compound  space group  case  method  remark  result
monoclinic Ca₂ZnIn₃  Cm, no. 8  -  BEEF-vdW  -  density of states within about 0.2 eV of the Fermi level 0.377 states/eV per atom
rhombohedral ordered MgS₀.₂Te₀.₈  R3m, no. 160  -  DFT-r2SCAN  -  formation energy -1.14 eV/atom
orthorhombic Ta₂Pd  Fmmm, no. 69  -  DFT-PBEsol  without LO-TO splitting  highest zone-center phonon frequency 175 cm-1
Co2Fe  C2/c  +2.4% uniaxial strain along [010]  BLYP  -  net magnetic moment 1.85 μB/atom
orthorhombic Pd₂Al  Cmc2₁, no. 36  -  PET-MAD-S 1.6 (machine-learned potential)  without LO-TO splitting  highest zone-center phonon frequency 330 cm-1
dolomite CaMgC2O6  R-3  +1.5% uniaxial strain along [0001], other dimensions held  DD-RSH-CAM  -  calculated band gap 10.15 eV
tetragonal BaLaO  P4/nmm, no. 129  -  DFT-r2SCAN  without LO-TO splitting  highest zone-center phonon frequency 369 cm-1
trigonal Mg₂Y₂LuIn  P-3m1, no. 164  +1.5% biaxial strain parallel to (0001)  DFT-HSE06  -  density of states within about 0.2 eV of the Fermi level 0.572 states/eV per atom; energy relative to the unstrained cell 5.080 meV/atom; mean in-plane stress, positive in tension 1.968 GPa